DFT results

Pb2TeSe6 in C2/m | rev-vdW-DF2 | cell volume per atom: 27.9 Å^3/atom
Hg4N12P6S in I-43m | LDA (remark: doubtful: it includes the strain energy of another functional's geometry) | formation energy per atom: -0.60 eV per atom